Computed values

At the CCSD(T)//ωB97X-D3(BJ) level, gaseous TeHF (name: fluorohydridotellurium) shows an adiabatic electron affinity (EA_a) of 1.10 eV. At the r²SCAN-D4//ωB97X-D3(BJ) level, gaseous Ni(OH) (name: hydroxonickel) (remark: not checked against measurements; a ground state's spin is unsure) shows an adiabatic electron affinity (EA_a) of 1.17 eV and an E(neutral) − E(anion) at the anion's equilibrium geometry of 1.28 eV. According to B2GP-PLYP-D3(BJ)//ωB97X-D3(BJ), gaseous Si(CF3)Cl2 (name: dichloro(trifluoromethyl)silicon) has an adiabatic electron affinity (EA_a) of 2.99 eV. According to CCSD(T)//ωB97X-D3(BJ), gaseous CF2ClBr (name: bromochlorodifluoromethane) (remark: not checked against measurements) has an adiabatic electron affinity (EA_a) of 1.00 eV. At the B2GP-PLYP-D3(BJ)//ωB97X-D3(BJ) level, gaseous SiMe(OH) (name: hydroxo(methyl)silicon) (remark: not checked against measurements; more diffuse functions might bind the anion more; the ion is at best metastable) shows an adiabatic electron affinity (EA_a) of 0.00 eV and an E(neutral) − E(anion) at the anion's equilibrium geometry of 0.10 eV. At the ωB97M-V//ωB97X-D3(BJ) level, gaseous CF3CHFCHF2 (name: 1,1,1,2,3,3-hexafluoropropane) (remark: not checked against measurements) shows an AEA (highly stretched anion) of 0.06 eV and a negative-ion vertical detachment energy (ion considerably stretched) of 3.27 eV. According to ωB97M-V//ωB97X-D3(BJ), gaseous TaCl4(AsH3) (name: (arsine)tetrachlorotantalum) (remark: not checked against measurements) has an adiabatic electron affinity (EA_a) of 2.00 eV. According to r²SCAN-D4//ωB97X-D3(BJ), gaseous TiCp(OH)2 (name: (cyclopentadienyl)dihydroxotitanium) (remark: not checked against measurements; a ground state's spin is unsure) has an adiabatic electron affinity (EA_a) of -0.01 eV and an E(neutral) − E(anion) at the anion's equilibrium geometry of 0.60 eV.